Calculated properties

amorphous InGaZnO_x (In/Ga/Zn molar ratio 4/2/3), O atom (neighbours Ga at 1.88 Å (which has 4 O), Zn at 1.97 Å (4 O), Zn at 2.08 Å (4 O), In at 2.18 Å (6 O)), defect-free, quenched sample 5, 1 eV broadening, energy scale calibrated to ZnO's measured peak | r2SCAN with a full core hole (remark: such values missed their lab check; a learned potential made the glass) | oxygen K-edge photoabsorption onset (defined by σ reaching 0.25 Mb): 532.52 eV | centre of gravity of the oxygen K-edge X-ray absorption spectrum over 528–548 eV: 538.53 eV | energy of the 1st of 3 peaks in the oxygen K-edge X-ray absorption spectrum: 534.6 eV | E_peak (O K-edge XAS, 2nd of 3 peaks): 537.8 eV | O K-edge absorption peak energy (3rd of 3 peaks): 543.4 eV
amorphous In-Ga-O with In:Ga = 1:2, Ga atom (with a share of the trapped electrons; neighbours O at 1.88, 1.92 and 1.93 Å; nearest metal Ga at 2.53 Å; 2.83 Å from the defect) at interstitial H (charge -1; as a hydroxyl; nearest metals Ga at 2.5 Å, Ga at 2.6 Å, In at 2.6 Å, Ga at 2.8 Å and In at 2.8 Å) | DFT (r2SCAN) (remark: a learned potential made the glass; metals trap two of the electrons, and in HSE06 such forms are almost never as stable as charge +1; includes a lasting rearrangement of the glass) | s-electron gain inside the atomic sphere vs. the same atom with no defect: 0.08
antipolar orthorhombic (Pbca) HfO2 with La on 6.25% of the cation sites and Ta on 6.25% of the cation sites, clamped to the polar phase's (001) plane at -2% biaxial strain, in its own lowest orientation, one quasi-random Hf28La2Ta2O64 cell | r2SCAN+rVV10 | average effective coordination number of La: 6.9 | mean bond distance of La to its bonded neighbours: 2.370 Å | average effective coordination number of Hf: 6.8 | mean bond distance of Hf to its bonded neighbours: 2.136 Å | average effective coordination number of Ta: 6.7 | mean bond distance of Ta to its bonded neighbours: 2.052 Å
B_C–H complex near the interface between SiO2 and the polar faces of 4H-SiC, 1.3 Å into the 4H-SiC from interface 1, the Si face, (0001), of 4H-SiC against SiO2 | DFT (r2SCAN) (remark: one site in one model; its depth differs with its charge; not checked against measurements) | passivation energy (negative if exothermic) relative to molecular H2, for E_F at the 4H-SiC mid-gap: 0.13 eV
a-SiO2 with 4.1 surface OH sites per nm², band of the Si-O stretch of OH bonded to Si (the 3rd highest in wavenumber of 3 such; 2 modes per cell) at the reacting site after the step O-SiHCl2* + H2O → O-SiHCl(OH)* + HCl (earlier: SiHCl3 binds at O-H and loses Cl as HCl), 1.5 nm² cell | rev-vdW-DF2 (remark: not checked against measurements; one small patch, and a learned potential made the glass; the product may have lower forms) | IR band intensity per simulation cell (electric field along the surface normal): 11 km/mol
elementary step Mo(HBr)NBr3* → MoNBr3* + HBr* on the Mo/N termination of β-Mo2N(001) | RPBE//rev-vdW-DF2 (remark: the program warned about an electronic state; no saddle was found on the path; the top lies below the separated reactants or products) | energy of the highest point on the proposed path relative to the adsorbed reactant: -0.03 eV
gaseous GaMe(NH2)2, name: diamido(methyl)gallium | binary-encounter-Bethe (BEB) theory on G0W0 levels//ωB97X-D3(BJ) (remark: not checked against measurements) | total electron ionization cross section at 70 eV: 12.0 Å² | total electron ionization cross section at 100 eV: 11.8 Å² | total electron ionization cross section at 200 eV: 9.68 Å² | total electron ionization cross section at 500 eV: 5.99 Å² | total electron ionization cross section at 1000 eV: 3.75 Å²
AlH3(N(CH3)3) adsorbed on Al-terminated θ-CuAl2(001) precovered with 0.5 iPr-amd per nm², 1.83 nm² cell, iPr-amd: N,N'-diisopropylacetamidinate | r2SCAN+rVV10//rev-vdW-DF2 (remark: the same calculation in rev-vdW-DF2 missed its lab check on clean surfaces; the clean surface's cell may differ in width) | ΔΔE_ads vs. clean surface (positive = weaker binding): 0.14 eV
corundum (Al2O3), point defect Na(Al), charge -1, spin 1/2, about C1 symmetry, nucleus: Al with 6 O at 1.78 to 2.03 Å, 1.96 Å from the atom with the most spin | r2SCAN on HSE06 geometries | net spin within the atom's Voronoi cell: -0.006 electrons
reaction Ir(acac)(CO)2* → Ir(acac)(CO)* + CO* on Ir(211) precovered with 1.6 acac per nm², 1.82 nm² cell, acac: acetylacetonate | optB88-vdW//rev-vdW-DF2 (remark: the same calculation in rev-vdW-DF2 missed its lab check on clean surfaces' barriers; the layer has a lower arrangement that the search missed; the layer rearranges into a higher form than its reference, and a lower one may exist; the search may have missed a lower arrangement of the layer; the top lies below the separated reactants or products) | E_a,app (from the gas-phase reactant): -3.48 eV | TS energy shift, covered minus clean surface, gas-referenced: 0.76 eV
elementary step HfHF* → HfF* + H* at the Hf/N-terminated (100) surface of HfN | harmonic transition-state theory on r2SCAN+rVV10//rev-vdW-DF2 (remark: the same calculation in rev-vdW-DF2 missed its lab check on barriers) | log10 of the forward rate constant in s⁻¹ at 200 °C: -0.2 | log10 of the forward rate constant in s⁻¹ at 300 °C: 2.1 | log10 of the forward rate constant in s⁻¹ at 400 °C: 3.8 | 300 °C reverse rate constant per site at unit coverages, log10(k/s⁻¹): 8.0
gas-phase insertion reaction of SiHCl with RhCl3 giving Rh(SiHCl2)Cl2 | PW6B95-D3(BJ)//ωB97X-D3(BJ) (remark: the same calculation in ωB97M-V missed its lab check on activation energies; a ground state's spin is unsure) | TS enthalpy at 298 K relative to separated reactants (singlet pathway, step 2 of 2): -372.1 kJ/mol
an antiparallel bilayer of GaSe-type InS on ZrSe2 in AbC BaaB stacking, sites lettered from the bottom, anions in capitals, strained to a common lattice | optB86b-vdW (remark: not checked against measurements) | VBM relative to the vacuum level above: -5.906 eV | E_CBM − E_vac (top side): -5.354 eV
bare monoclinic HfO2(-111), surface Hf atom (bonded to 6 O, and to O of the adsorbate; 1.4 Å below the adsorbate-free surface's top heavy atom; one of 2 alike) beside reacted CF3COOH (split into C2F3O2 (on Hf) and H (on O)), coverage 0.76 per nm² | HSE06 ΔSCF on r2SCAN+rVV10 geometries (remark: its lab check passed, but had no case like this; other products may be lower; less sure for a transition metal in a compound) | Hf 4f7/2 binding energy shift relative to the substrate peak: 0.05 eV
amorphous Ga-Zn oxide (Ga:Zn = 1:2), O atom (bonded to 1 Ga and 3 Zn; 3.18 Å from the defect) at an O vacancy (charge 0; the missing O was bonded to 1 Ga and 2 Zn; nearest metals Ga at 1.5 Å, Zn at 1.5 Å, Zn at 2.1 Å, Ga at 3.2 Å and Zn at 3.4 Å) | DFT (r2SCAN) (remark: such values missed their lab check; a learned potential made the glass) | electric quadrupole coupling constant C_Q of the O-17 nucleus: -3.61 MHz | asymmetry η_Q of the quadrupole coupling tensor: 0.50
an adlayer of CH3O on Al-terminated NiAl(100), 1.0 nm² cell | optB88-vdW//rev-vdW-DF2 (remark: not checked against measurements; the surface itself rearranges; at best metastable in rev-vdW-DF2; may be far too high, as forms that rebuild the surface were set aside) | ΔE_f per adsorbate at θ = 13.1 nm⁻² (ref. CH4(g), H2O(g), H2(g)): 0.15 eV
amorphous In-Zn oxide (In:Zn = 1:2), O atom (neighbours Zn at 1.92 Å (which has 4 O), Zn at 1.99 Å (4 O), Zn at 2.06 Å (4 O), In at 2.28 Å (6 O)), defect-free, quenched sample 5, 1 eV broadening, energy scale calibrated to ZnO's measured peak | LAK with a full core hole on r2SCAN geometries (remark: such values missed their lab check; a learned potential made the glass) | oxygen K-edge photoabsorption onset (defined by σ reaching 0.25 Mb): 531.83 eV | centre of gravity of the oxygen K-edge X-ray absorption spectrum over 528–548 eV: 538.29 eV | energy of the 1st of 3 peaks in the oxygen K-edge X-ray absorption spectrum: 534.4 eV | E_peak (O K-edge XAS, 2nd of 3 peaks): 538.3 eV | O K-edge absorption peak energy (3rd of 3 peaks): 545.5 eV
amorphous Ga-Zn oxide (Ga:Zn = 2:1), O atom (bonded to 1 Ga and 3 Zn; 3.46 Å from the defect) at an O vacancy with one H 2.5 Å away (charge -1; as H on metal; the missing O was bonded to 2 Ga and 2 Zn; the metals nearest to the vacant site are Zn at 1.6 Å, Ga at 2.1 Å, Ga at 2.2 Å, Zn at 2.4 Å and Ga at 3.6 Å) | DFT (r2SCAN) (remark: such values missed their lab check; a learned potential made the glass; metals trap two of the electrons) | electric quadrupole coupling constant C_Q of the O-17 nucleus: 1.00 MHz | asymmetry η_Q of the quadrupole coupling tensor: 0.84
the reaction SiH2Cl2* → SiH2Cl* + Cl* on Ni-terminated δ-Ni2Si(100) (axes b < a < c) precovered with 2.9 PF3 per nm², 1.05 nm² cell | harmonic transition-state theory on optB88-vdW//rev-vdW-DF2 (remark: the same calculation in rev-vdW-DF2 missed its lab check on clean surfaces' barriers; the layer rearranges into a higher form than its reference, and a lower one may exist; the barrier may be too low, as DFT didn't follow the whole path) | 300 °C reverse rate constant per site at unit coverages, log10(k/s⁻¹): 3.9 | log10 of the unblocked reaction probability per gas-surface encounter at 300 °C (no blocking by the layer): 0.0
Si-terminated IrSi(011) (axes b < a < c) with 19.1 Ir per nm² preadsorbed plus adsorbed atomic H, 1.57 nm² cell | r2SCAN+rVV10//rev-vdW-DF2 (remark: the same calculation in rev-vdW-DF2 missed its lab check on clean surfaces) | ΔE_f (vs. H2(g)): -0.79 eV | ΔΔE_ads vs. clean surface (positive = weaker binding): -0.26 eV
the gas-phase silylation Ti(CH3)Cl3 + Si2Cl6 → Ti(SiCl3)Cl3 + SiCl3CH3 | ωB97X-D3(BJ) | d(Ti–Si) of the new bond in the first product: 2.50 Å | Mayer bond order between the newly bonded Ti and Si atoms in the first product: 0.92 | Hirshfeld stockholder charge on the first product's titanium atom: 0.35 e | r(Si–C) for the bond formed in the second product: 1.84 Å | Si-C Mayer BO (bond formed, product 2): 1.18 | Hirshfeld partial charge q(Si) in the second product: 0.36 e
MoS2 multilayer of 6 layers in the AbA BcB CaC BcB AbA BcB stacking order, sites lettered from the bottom, anions in capitals | r2SCAN+rVV10 (remark: not checked against measurements) | change in average atomic-site electrostatic potential from layer 4 to layer 5 (numbered from the bottom up): 54.8 mV | interlayer charge transfer (electrons moving from layer 4 up to layer 5): -1.78 ×10¹² cm⁻² | change in average atomic-site electrostatic potential from layer 5 to layer 6 (numbered from the bottom up): -61.3 mV | interlayer charge transfer (electrons moving from layer 5 up to layer 6): 1.84 ×10¹² cm⁻²
diffusion of the substitutional Ag–Ru-vacancy pair along the Σ3 (112)[1-10] STGB of CsCl-type RuAl | DFT (PBEsol) (remark: not checked against measurements) | E_m along [1-10]: 2.57 eV
CH3CH2OH* → CH3CHOH* + H* on Ru(0001) precovered with 1.3 cod nm⁻², 1.59 nm² cell, cod: 1,5-cyclooctadiene | RPBE//rev-vdW-DF2 (remark: any barrier to entering the layer is left out) | E_a,app (from the gas-phase reactant): 1.11 eV